DFT results

crystal & symmetry & system & theory & remark & result \\
\hline
ordered AgCl$_{0.5}$Br$_{0.5}$ & P3m1 & - & SevenNet-l3i5 (machine-learned potential) & - & lowest optical phonon at the zone centre (negative if imaginary) 19.67 cm⁻¹ \\
InAgO & P4/mmm & - & SevenNet-0 (machine-learned potential) & doubtful: it relaxed to a cell whose proportions differ from the given one's by over 8% & lowest optical phonon at the zone centre (negative if imaginary) -44.81 cm⁻¹ \\
L21 TmAu$_{2}$In & - & - & r2SCAN & - & density of states within about 0.2 eV of the Fermi level 2.313 states/eV per atom; mean Fermi velocity 1.923 10⁵ m/s; spin polarisation near the Fermi level -81.29 %; largest spin moment on one atom 1.566 μB \\
LaLuY$_{2}$O$_{6}$ & Pm & ε_[010] = -3%, uniaxial & LAK & doubtful & hole mass (harmonic mean over directions) 1.273 m_e \\